- subsurface interstitial H under the N-terminated ε-TaN(10-11) surface, the most weakly bound atom of an adsorbed layer of 9.5 H atoms/nm² (8 per cell), with the others left on the surface, most stable site 2.15 to 4.3 Å deep: rev-vdW-DF2 height h of H above the top atoms of the bare surface -3.95 Å, nearest H–Ta separation 1.94 Å, nearest H–N separation 2.31 Å, distance from H to its nearest H neighbor in the adlayer 4.40 Å, Bader charge of the hydrogen atom -0.47 e
- migration of the complex of substitutional Ru and a vacancy on Ni sites along the Σ3 (111) symmetric tilt grain boundary about [1-10] in CsCl-structured NiAl: r2SCAN (remark: not checked against measurements; a lower path may exist) migration barrier along [1-10] 3.26 eV, migration barrier along [11-2] 3.26 eV, minimum migration barrier over directions, relative to the bulk value -0.27 eV, migration barrier in the easiest direction minus the bulk's, plus the segregation energy -0.62 eV
- reaction Rh(EtCp)(chd)* → Rh(cyclo[CH2CHCHCHCHCH])(EtCp)* + H* on Rh(211) precovered with 7.9 NH per nm², 1.78 nm² cell, chd: 1,3-cyclohexadiene: harmonic transition-state theory on rev-vdW-DF2 (remark: this method missed its lab check on clean surfaces' barriers; may be too fast, as any rise to the separated fragments isn't counted) log10 of the forward rate constant in s⁻¹ at 200 °C -3.2, log10 of the forward rate constant in s⁻¹ at 300 °C -0.5, log10 of the forward rate constant in s⁻¹ at 400 °C 1.5, log10 of the reactive sticking probability at 300 °C, assuming no blocking by the layer -9.6
- alpha-quartz O2Si, oxygen-site nitrogen paired with silicon-site hafnium, charge +2, spin 1/2, about C1 symmetry, nucleus: O with 1 N at 1.32 Å and 1 Si at 1.74 Å, 1.32 Å from the atom with the most spin: PBEsol on HSE06 geometries isotropic hyperfine interaction with the oxygen-17 nucleus -15.0 MHz, A_dip(¹⁷O) (A∥ = A_iso + 2A_dip) -51.0 MHz, ¹⁷O quadrupolar coupling constant C_Q -12.1 MHz, local spin population from Voronoi analysis 0.295 electrons